| Formula | Symmetry | Case | Method | Formation energy [eV per atom] | observed |
|---|---|---|---|---|---|
| NaGaV2Cl6 | P312 | - | r²SCAN+U | -1.49 | - |
| Sc2TcRu | Fm-3m | - | PBEsol | -0.23 | - |
| Sr2TeI2 | R-3m | - | r²SCAN+rVV10 | -1.97 | - |
| Na2Pd2O3 | P-1 | - | r²SCAN | -1.04 | - |
| RbRhF4 | C2/c | - | r²SCAN | -2.27 | - |
| WFe4CoAl4 | P4/nmm | - | r²SCAN | -0.22 | - |
| Li3Ti3Cl14 | P1 | - | r²SCAN+rVV10 | -1.95 | - |
| Sr2MnGeO6 | Fm-3m | - | r²SCAN+U | -2.52 | - |
| Sr2MgIF5 | C2/m | - | r²SCAN | -3.64 | - |
| BaO | P63/mmc | - | r²SCAN | -2.72 | BaO (NaCl type, Fm-3m): formation enthalpy -553.5 kJ/mol (298 K) |
| NaBiHgF6 | P3 | - | r²SCAN | -2.39 | - |
| Li2PbGeS4 | I-42m | - | r²SCANh | -0.97 | - |
| CuGaSnS4 | I-4 | - | r²SCAN | -0.59 | - |
| Li2ZnGeO4 | I-42m | no spin | r²SCAN+U | -2.10 | - |
| Al2SnTe4 | I4 | - | r²SCAN+rVV10 | -0.42 | - |
| Sr2NbMoO6 | I4/m | - | HSE06 | -2.74 | - |
| CaCuI3 | P-3m1 | - | r²SCAN+rVV10 | -1.16 | - |
| TiNbN2 | R-3m | - | r²SCAN | -1.54 | - |
| Rh3CuGa2 | P-3m1 | - | r²SCAN | -0.56 | - |
| wurtzite-stannite Li2CdGeS4 | - | - | HSEsol | -0.97 | - |
| Cs2AlF5 | P4/mmm | - | PBEsol | -3.25 | - |
| KBO2 | R-3c | - | r²SCAN+rVV10 | -2.50 | formation enthalpy -981.6 kJ/mol (298.15 K) |
| Ti2Cl | P-3m1 | - | rev-vdW-DF2 | -0.80 | - |
| RbInSnI6 | Imma | - | r²SCAN+rVV10 | -0.69 | - |
| Cs3TlF6 | R-3c | - | PBEsol | -2.45 | - |
| KLi2P | Pmmn | - | HSE06 | -0.62 | - |
| MnAlF5 | Cmcm | - | r²SCAN+U | -3.47 | - |
| Ca4Mn3O8 | F222 | - | r²SCAN+U | -2.61 | - |
| K2CoCl6 | Fm-3m | - | PBE | -1.20 | - |
| Sc2Ti2B5C | P-3m1 | - | r²SCAN | -0.93 | - |
| Sr3SiO | Pnma | - | r²SCAN+rVV10 | -1.53 | - |
| Th2AlH4 | I4/mcm | - | r²SCAN | -0.51 | - |